DFT results

We ran r2SCAN on HSE06 geometries on W on Hf's site next to a vacancy of O in monoclinic HfO2 [P21/c] (charge -2, spin 1, on the O site with 3 Hf at a mean 2.08 Å, about C1 symmetry, nucleus: O with 2 Hf at 2.03 to 2.14 Å and 1 W at 2.06 Å, 2.06 Å from the atom with the most spin) (remark: the ground state is unsure) and found that its quadrupole coupling eQVzz/h of ¹⁷O is -2.07 MHz and its net spin on the atom (in its Voronoi cell) is 0.123 electrons.
We ran r2SCAN on HSE06 geometries on a Re_Al center in sapphire (Al2O3) (charge -1, spin 1/2, about C1 symmetry, nucleus: O with 3 Al at 1.81 to 2.01 Å and 1 Re at 2.08 Å, 2.08 Å from the atom with the most spin) and found that its quadrupole coupling eQVzz/h of ¹⁷O is 2.02 MHz and its net spin on the atom (in its Voronoi cell) is 0.048 electrons.